Computed values

cubic GaAs, vacancy–Sn defect pair (VGa–SnGa), net charge 0, S = 1 spin state, roughly Cs-symmetric; DD-PBE0 on HSE06 geometries (remark: probably depends on the cell's size); total spin population on the As atoms 1.70 electrons; total spin population on the Ga atoms 0.30 electrons; total spin population on the Sn atoms 0.01 electrons